DFT results

Q: What does DD-RSH-CAM give for an iridium-on-aluminum substitution in wurtzite AlN (space group P63mc)?
A: The minimum Ir–N interatomic distance in charge state -1 is 2.13 Å, the off-center displacement of Ir (charge state -1) is 0.09 Å, the minimum Ir–N interatomic distance in charge state -2 is 2.04 Å, the off-center displacement of Ir (charge state -2) is 0.45 Å, the minimum Ir–N interatomic distance in charge state -3 is 2.06 Å and the off-center displacement of Ir (charge state -3) is 0.55 Å.

Task: estimate the HSE06 result for an iridium-on-silicon substitution in beta-N4Si3.
Answer: minimum Ir–N interatomic distance in charge state -3 1.84 Å, off-center displacement of Ir (charge state -3) 0.90 Å, minimum Ir–N interatomic distance in charge state -4 1.93 Å, off-center displacement of Ir (charge state -4) 0.87 Å, minimum Ir–N interatomic distance in charge state -5 2.04 Å and off-center displacement of Ir (charge state -5) 0.84 Å